Computed values

CsBe₂I₅ in C2, #5, sulfur atom occupying an iodine lattice site (S_I) (site 1 of 3), substituted fraction x = 1/20 / HSE06 / length of lattice vector a: 12.04 Å / b-axis length: 6.300 Å / c: 8.506 Å / mean dopant–neighbour distance over the 2 closest atoms: 2.049 Å / per-atom volume change ΔV/V_0: -0.452 %
ZrAuGa in Pnma, #62, (110) facet, film thickness 5.2 Å / r²SCAN / WF: 4.3 eV
HfZrTiS₄Se₂ in Cm, #8 / HSE06+D3 / mixing energy relative to Hf₂TiS₄Se₂ and Zr₂TiS₄Se₂ in the Cm structure: -0.652 meV atom⁻¹
Hf₂AgCu in P4mm, #99, neutral vacant hafnium site (Vac_Hf) (next to 4 Ag, 2 Cu and 8 Hf), 32-atom simulation cell / HSE06 / near-Fermi-level density of states (DOS, window half-width ≈ 0.4 eV): 0.465 states/eV per atom
Hf₅RuRh₄, (110) film, thickness ≈ 9 Å, Co substituted for the outermost Rh / r²SCAN / WF: 4.0 eV
MgZn₄S₄Se in Imm2, #44 / DD-r2SCANH / computed widest band gap in the vicinity of the Fermi level: 3.783 eV / computed energy gap between occupied and unoccupied states: 3.783 eV
Zn₂SSe in Pm, #6, nitrogen atom occupying a selenium lattice site (N_Se) (site 2 of 4), substituted fraction x = 1/8 / r²SCAN / length of lattice vector a: 6.663 Å / b-axis length: 3.838 Å / c: 12.68 Å / mean dopant–neighbour distance over the 4 closest atoms: 1.969 Å / per-atom volume change ΔV/V_0: -4.030 %
HgZnS₂ in R3m, #160, (112̄0) facet, film thickness 5.9 Å / HSE06 / mean nearest-neighbour distance: 2.338 Å / z_max − z_min of the slab's atomic positions: 4.463 Å / smallest interatomic separation: 2.275 Å